## quartz (silica) [P3221, #154], O vacancy, net spin 0 μB at charge +2 and 1 μB at charge +1
HISS results
remark: one charge is never the lowest (negative U); one vibration describes it poorly; such values missed their lab check
Huang–Rhys factor S for relaxation in charge state +2 from the geometry of charge state +1: 69
effective mode energy in charge state +2, one-dimensional +2/+1 configuration coordinate: 31 meV
Huang–Rhys factor S for relaxation in charge state +1 from the geometry of charge state +2: 65
effective mode energy in charge state +1, one-dimensional +2/+1 configuration coordinate: 44 meV
spectral width of the emission at T = 0 K (h⁺ capture, initial q = +1): 0.74 eV

## β-silicon nitride [P63/m, #176], C interstitial, net spin 1 μB at charge +1 and 2 μB at charge 0, in a metastable form at charge +1
DD-r²SCAN results
remark: one vibration describes it poorly; from an extrapolated curve; such values missed their lab check
Huang–Rhys factor S for relaxation in charge state +1 from the geometry of charge state 0: 19

## monoclinic HfO2 [P21/c], interstitial Co, net spin 0 μB at charge -1 and 1 μB at charge -2
DD-r²SCAN results
remark: one charge is never the lowest (negative U); one vibration describes it poorly; such values missed their lab check
Huang–Rhys factor S for relaxation in charge state -1 from the geometry of charge state -2: 54
effective mode energy in charge state -1, one-dimensional -1/-2 configuration coordinate: 35 meV
effective mode energy in charge state -2, one-dimensional -1/-2 configuration coordinate: 25 meV